Simulation summary

When F on O's site next to F on O's site in alpha-quartz GeO2 (P3121) (charge +1, spin 1/2, about C1 symmetry, nucleus: Ge with 3 O at 1.73 to 2.08 Å, part of the defect and with the most spin) is calculated with r2SCAN on HSE06 geometries (remark: this charge is never the stable one), the nuclear quadrupole coupling constant C_Q of ⁷³Ge is -82.1 MHz and the net unpaired spin inside the atomic Voronoi polyhedron is 0.506 electrons.